Calculated properties

According to binary-encounter-Bethe (BEB) theory on G0W0 levels//ωB97X-D3(BJ), gaseous Si(GeH3)F3 (name: trifluoro(germyl)silane) (remark: not checked against measurements) has a total electron impact ionisation cross-section at 100 eV of 9.80 Å², a total electron impact ionisation cross-section at 200 eV of 8.26 Å², a total electron impact ionisation cross-section at 500 eV of 5.13 Å² and a total electron impact ionisation cross-section at 1000 eV of 3.19 Å².